According to r2SCAN, CaCo12B6 (space group R-3m, #166) has an EFG tensor eigenvalue Vzz for Ca of -0.43 ×10²¹ V/m², an EFG asymmetry parameter η at the Ca site of 0.00, a size of the Ca NMR quadrupolar coupling CQ of 0.421 MHz, a highest NQR transition frequency for Ca of 0.090 MHz, an EFG tensor eigenvalue Vzz for B of 0.73 ×10²¹ V/m² and an EFG asymmetry parameter η at the B site of 0.57.

According to r2SCAN, CaAg2Al (space group R-3m, #166) has an EFG tensor eigenvalue Vzz for Ca of -1.68 ×10²¹ V/m², an EFG asymmetry parameter η at the Ca site of 0.00, a size of the Ca NMR quadrupolar coupling CQ of 1.66 MHz, a highest NQR transition frequency for Ca of 0.355 MHz, an EFG tensor eigenvalue Vzz for Ag of 11.6 ×10²¹ V/m² and an EFG asymmetry parameter η at the Ag site of 0.00.

At the r2SCAN level, Ag2CuTe2S6 (space group C2/m) shows an EFG tensor eigenvalue Vzz for Te of 2.14 ×10²¹ V/m² and an EFG asymmetry parameter η at the Te site of 0.12.

At the r2SCAN level, NaRu2(P2O7)2 (space group P-1) shows an EFG tensor eigenvalue Vzz for Na of -1.72 ×10²¹ V/m², an EFG asymmetry parameter η at the Na site of 0.57, a size of the Na NMR quadrupolar coupling CQ of 4.32 MHz and a highest NQR transition frequency for Na of 2.27 MHz.

According to r2SCAN, Ag2Zn3Al (space group C2/m, #12) has an EFG tensor eigenvalue Vzz for Al of -1.83 ×10²¹ V/m², an EFG asymmetry parameter η at the Al site of 0.23, a size of the Al NMR quadrupolar coupling CQ of 6.48 MHz and a highest NQR transition frequency for Al of 1.92 MHz.

At the r2SCAN level, TiPt6In (space group P4/mmm, #123) shows an EFG tensor eigenvalue Vzz for Ti of -0.14 ×10²¹ V/m², an EFG asymmetry parameter η at the Ti site of 0.00, a size of the Ti NMR quadrupolar coupling CQ of 0.860 MHz, a highest NQR transition frequency for Ti of 0.184 MHz, an EFG tensor eigenvalue Vzz for In of 2.80 ×10²¹ V/m² and an EFG asymmetry parameter η at the In site of 0.00.

According to r2SCAN, Cs4AgBi (space group C2/c) has an EFG tensor eigenvalue Vzz for Ag of -8.35 ×10²¹ V/m², an EFG asymmetry parameter η at the Ag site of 0.04, an EFG tensor eigenvalue Vzz for Bi of 11.7 ×10²¹ V/m², an EFG asymmetry parameter η at the Bi site of 0.82, a size of the Bi NMR quadrupolar coupling CQ of 119 MHz and a highest NQR transition frequency for Bi of 18.8 MHz.

At the r2SCAN level, Ti4GeN3 (space group P6_3/mmc, #194) shows an EFG tensor eigenvalue Vzz for Ge of -20.0 ×10²¹ V/m², an EFG asymmetry parameter η at the Ge site of 0.00, a size of the Ge NMR quadrupolar coupling CQ of 94.9 MHz and a highest NQR transition frequency for Ge of 15.8 MHz.

At the r2SCAN level, Sr2BiAmO6 (space group P21/c) shows an EFG tensor eigenvalue Vzz for Sr of -5.45 ×10²¹ V/m², an EFG asymmetry parameter η at the Sr site of 0.37, a size of the Sr NMR quadrupolar coupling CQ of 40.2 MHz, a highest NQR transition frequency for Sr of 6.62 MHz, an EFG tensor eigenvalue Vzz for Bi of 4.72 ×10²¹ V/m² and an EFG asymmetry parameter η at the Bi site of 0.67.

At the r2SCAN+rVV10 level, Rb2CaGeBr6 (space group Fm-3m, #225) shows an EFG tensor eigenvalue Vzz for Rb of 0.00 ×10²¹ V/m², an EFG tensor eigenvalue Vzz for Ca of 0.00 ×10²¹ V/m², an EFG tensor eigenvalue Vzz for Ge of 0.00 ×10²¹ V/m², an EFG tensor eigenvalue Vzz for Br of 16.6 ×10²¹ V/m², an EFG asymmetry parameter η at the Br site of 0.00 and a size of the Br NMR quadrupolar coupling CQ of 124 MHz.

At the r2SCAN level, HoRu2P2 (space group I4/mmm, #139) shows an EFG tensor eigenvalue Vzz for Ru of 0.22 ×10²¹ V/m², an EFG asymmetry parameter η at the Ru site of 0.00, a size of the Ru NMR quadrupolar coupling CQ of 2.46 MHz, a highest NQR transition frequency for Ru of 0.738 MHz, an EFG tensor eigenvalue Vzz for P of 3.77 ×10²¹ V/m² and an EFG asymmetry parameter η at the P site of 0.00.

According to r2SCAN+rVV10, ordered Cs0.5K0.5Se0.5S0.5 (space group P3m1, #156) has an EFG tensor eigenvalue Vzz for Cs of -2.58 ×10²¹ V/m², an EFG asymmetry parameter η at the Cs site of 0.00, a size of the Cs NMR quadrupolar coupling CQ of 0.214 MHz, a highest NQR transition frequency for Cs of 0.046 MHz, an EFG tensor eigenvalue Vzz for K of 0.87 ×10²¹ V/m² and an EFG asymmetry parameter η at the K site of 0.00.

At the r2SCAN level, CaRuGa4 (space group Pmma, #51) shows an EFG tensor eigenvalue Vzz for Ca of 2.10 ×10²¹ V/m², an EFG asymmetry parameter η at the Ca site of 0.95, a size of the Ca NMR quadrupolar coupling CQ of 2.07 MHz, a highest NQR transition frequency for Ca of 0.401 MHz, an EFG tensor eigenvalue Vzz for Ru of 1.75 ×10²¹ V/m² and an EFG asymmetry parameter η at the Ru site of 0.88.

At the r2SCAN level, TaPdZn2 (space group P4/mmm, #123) shows an EFG tensor eigenvalue Vzz for Ta of 20.7 ×10²¹ V/m², an EFG asymmetry parameter η at the Ta site of 0.00, a size of the Ta NMR quadrupolar coupling CQ of 1585 MHz, a highest NQR transition frequency for Ta of 340 MHz, an EFG tensor eigenvalue Vzz for Pd of 2.71 ×10²¹ V/m² and an EFG asymmetry parameter η at the Pd site of 0.00.

According to r2SCAN, TlIO2F2 (space group Pca2_1, #29) has an EFG tensor eigenvalue Vzz for Tl of -4.87 ×10²¹ V/m², an EFG asymmetry parameter η at the Tl site of 0.77, an EFG tensor eigenvalue Vzz for I of -67.8 ×10²¹ V/m², an EFG asymmetry parameter η at the I site of 0.87, a size of the I NMR quadrupolar coupling CQ of 1128 MHz and a highest NQR transition frequency for I of 305 MHz.

According to r2SCAN, GdHTe (space group P-6m2, #187) has an EFG tensor eigenvalue Vzz for Gd of 4.73 ×10²¹ V/m², an EFG asymmetry parameter η at the Gd site of 0.00, a size of the Gd NMR quadrupolar coupling CQ of 145 MHz, a highest NQR transition frequency for Gd of 72.6 MHz, an EFG tensor eigenvalue Vzz for H of -0.36 ×10²¹ V/m² and an EFG asymmetry parameter η at the H site of 0.00.

According to r2SCAN+U, CaCu3Co4O12 (space group Im-3, #204) has an EFG tensor eigenvalue Vzz for O of -12.5 ×10²¹ V/m², an EFG asymmetry parameter η at the O site of 0.06, a size of the O NMR quadrupolar coupling CQ of 7.77 MHz and a highest NQR transition frequency for O of 2.33 MHz.

According to r2SCAN+rVV10, CuPdS6 (space group P-1) has an EFG tensor eigenvalue Vzz for Cu of -1.69 ×10²¹ V/m², an EFG asymmetry parameter η at the Cu site of 0.52, a size of the Cu NMR quadrupolar coupling CQ of 8.98 MHz and a highest NQR transition frequency for Cu of 4.69 MHz.

According to r2SCAN+U, Na2CeCoF8 (space group P2/m, #10) has an EFG tensor eigenvalue Vzz for Na of 0.59 ×10²¹ V/m², an EFG asymmetry parameter η at the Na site of 0.83, a size of the Na NMR quadrupolar coupling CQ of 1.48 MHz, a highest NQR transition frequency for Na of 0.819 MHz, an EFG tensor eigenvalue Vzz for Co of 4.68 ×10²¹ V/m² and an EFG asymmetry parameter η at the Co site of 0.75.

According to r2SCAN, Ca6Si2NH (space group P2_1/c, #14) has an EFG tensor eigenvalue Vzz for H of -0.012 ×10²¹ V/m², an EFG asymmetry parameter η at the H site of 0.67, a size of the H NMR quadrupolar coupling CQ of 0.0008 MHz and a highest NQR transition frequency for H of 0.0008 MHz.

According to r2SCAN, SrPdCu2 (space group Pmmn, #59) has an EFG tensor eigenvalue Vzz for Sr of -5.25 ×10²¹ V/m², an EFG asymmetry parameter η at the Sr site of 0.80, a size of the Sr NMR quadrupolar coupling CQ of 38.7 MHz, a highest NQR transition frequency for Sr of 6.11 MHz, an EFG tensor eigenvalue Vzz for Pd of 5.39 ×10²¹ V/m² and an EFG asymmetry parameter η at the Pd site of 0.10.

At the r2SCAN level, Ca2Mg (space group I4/mmm, #139) shows an EFG tensor eigenvalue Vzz for Ca of -0.11 ×10²¹ V/m², an EFG asymmetry parameter η at the Ca site of 0.00, a size of the Ca NMR quadrupolar coupling CQ of 0.110 MHz, a highest NQR transition frequency for Ca of 0.023 MHz, an EFG tensor eigenvalue Vzz for Mg of 0.09 ×10²¹ V/m² and an EFG asymmetry parameter η at the Mg site of 0.00.

At the r2SCAN level, CuInS2 (space group Pna2_1, #33) shows an EFG tensor eigenvalue Vzz for Cu of 0.75 ×10²¹ V/m², an EFG asymmetry parameter η at the Cu site of 0.30, a size of the Cu NMR quadrupolar coupling CQ of 3.97 MHz, a highest NQR transition frequency for Cu of 2.01 MHz, an EFG tensor eigenvalue Vzz for In of -0.71 ×10²¹ V/m² and an EFG asymmetry parameter η at the In site of 0.63.

According to r2SCAN, BaAuIn (space group P-62m, #189) has an EFG tensor eigenvalue Vzz for Ba of 7.20 ×10²¹ V/m², an EFG asymmetry parameter η at the Ba site of 0.43, a size of the Ba NMR quadrupolar coupling CQ of 41.1 MHz, a highest NQR transition frequency for Ba of 21.2 MHz, an EFG tensor eigenvalue Vzz for In of -3.22 ×10²¹ V/m² and an EFG asymmetry parameter η at the In site of 0.09.

At the r2SCAN level, V10Ge6N (space group P-31m, #162) shows an EFG tensor eigenvalue Vzz for Ge of -9.46 ×10²¹ V/m², an EFG asymmetry parameter η at the Ge site of 0.79, a size of the Ge NMR quadrupolar coupling CQ of 44.8 MHz, a highest NQR transition frequency for Ge of 7.08 MHz, an EFG tensor eigenvalue Vzz for N of -0.44 ×10²¹ V/m² and an EFG asymmetry parameter η at the N site of 0.00.

According to r2SCAN+rVV10, LiInPaSe3 (space group P2_1/m, #11) has an EFG tensor eigenvalue Vzz for Li of 0.046 ×10²¹ V/m², an EFG asymmetry parameter η at the Li site of 0.47, a size of the Li NMR quadrupolar coupling CQ of 0.044 MHz, a highest NQR transition frequency for Li of 0.023 MHz, an EFG tensor eigenvalue Vzz for In of 2.46 ×10²¹ V/m² and an EFG asymmetry parameter η at the In site of 0.99.

According to r2SCAN, Sc2ZrNi4Ge2Si2 (space group Immm, #71) has an EFG tensor eigenvalue Vzz for Sc of -1.40 ×10²¹ V/m², an EFG asymmetry parameter η at the Sc site of 0.68, a size of the Sc NMR quadrupolar coupling CQ of 7.45 MHz, a highest NQR transition frequency for Sc of 1.52 MHz, an EFG tensor eigenvalue Vzz for Zr of -1.10 ×10²¹ V/m² and an EFG asymmetry parameter η at the Zr site of 0.24.

According to r2SCAN+rVV10, K3SbSe3S (space group R3c, #161) has an EFG tensor eigenvalue Vzz for K of -2.14 ×10²¹ V/m², an EFG asymmetry parameter η at the K site of 0.18, a size of the K NMR quadrupolar coupling CQ of 3.12 MHz, a highest NQR transition frequency for K of 1.57 MHz, an EFG tensor eigenvalue Vzz for Sb of -1.93 ×10²¹ V/m² and an EFG asymmetry parameter η at the Sb site of 0.00.

According to r2SCAN, Hf3AgC (space group Cmcm, #63) has an EFG tensor eigenvalue Vzz for Ag of 9.85 ×10²¹ V/m², an EFG asymmetry parameter η at the Ag site of 0.46, an EFG tensor eigenvalue Vzz for C of 0.32 ×10²¹ V/m² and an EFG asymmetry parameter η at the C site of 0.02.

According to r2SCAN, K2Cu2NpS4 (space group C2/m, #12) has an EFG tensor eigenvalue Vzz for K of -1.03 ×10²¹ V/m², an EFG asymmetry parameter η at the K site of 0.19, a size of the K NMR quadrupolar coupling CQ of 1.50 MHz, a highest NQR transition frequency for K of 0.755 MHz, an EFG tensor eigenvalue Vzz for Cu of -1.42 ×10²¹ V/m² and an EFG asymmetry parameter η at the Cu site of 0.73.

According to r2SCAN+rVV10, KTcCl5 (space group P-1, #2) has an EFG tensor eigenvalue Vzz for K of 0.91 ×10²¹ V/m², an EFG asymmetry parameter η at the K site of 0.47, a size of the K NMR quadrupolar coupling CQ of 1.32 MHz and a highest NQR transition frequency for K of 0.685 MHz.

According to r2SCAN, Zr6ZnGa2 (space group P-62m, #189) has an EFG tensor eigenvalue Vzz for Zn of 2.55 ×10²¹ V/m², an EFG asymmetry parameter η at the Zn site of 0.05, a size of the Zn NMR quadrupolar coupling CQ of 7.52 MHz, a highest NQR transition frequency for Zn of 2.25 MHz, an EFG tensor eigenvalue Vzz for Ga of 6.86 ×10²¹ V/m² and an EFG asymmetry parameter η at the Ga site of 0.01.